DFT results

BaSrAuP (F-43m)
functional: r2SCAN+rVV10
calculated minimum direct band gap: 1.15 eV
bandgap calculated with spin–orbit coupling (SOC): 0.78 eV

RbSn<sub>2</sub>VBr<sub>8</sub> (P-1)
functional: r2SCAN+U+rVV10
V–Br nearest-neighbor distance: 2.52 Å
Sn–Br nearest-neighbor distance: 2.72 Å
Rb–Br nearest-neighbor distance: 3.41 Å

Rb<sub>4</sub>HBr<sub>2</sub>Cl (P2/m)
functional: r2SCAN+rVV10
formation energy from the elements: -1.61 eV per atom

BaSrCa2Au4 (R-3m)
functional: r2SCAN meta-GGA
width of the hyperbolic region: 0.00 eV
average interband ε₂ between 800 and 2500 nm: 27

Mg<sub>4</sub>Pd<sub>5</sub>Bi<sub>4</sub> (R3m)
functional: r2SCAN meta-GGA
formation energy from the elements: -0.49 eV per atom

HfTaCo2Ir2Zn2 (P-4m2)
functional: r2SCAN meta-GGA
product of resistivity and electron mean free path along the least favourable axis: 20.5 ×10⁻¹⁶ Ω m²

Sr<sub>2</sub>Pd<sub>3</sub>CuZn<sub>4</sub> (P-4m2)
functional: r2SCAN meta-GGA
interband ε<sub>2</sub> at 3 eV: 6.3
interband ε<sub>2</sub> at 5 eV: 3.2

ScAuAl2 (P4/mmm)
functional: r2SCAN meta-GGA
electron occupation of the 3d subshell per scandium atom: 2.1
DOS-weighted average of E − E<sub>F</sub> over occupied Sc 3d states: -1.99 eV
electron occupation of the 5d subshell per gold atom: 9.5
DOS-weighted average of E − E<sub>F</sub> over occupied Au 5d states: -5.38 eV
electron occupation of the 3p subshell per aluminum atom: 2.3
DOS-weighted average of E − E<sub>F</sub> over occupied Al 3p states: -3.38 eV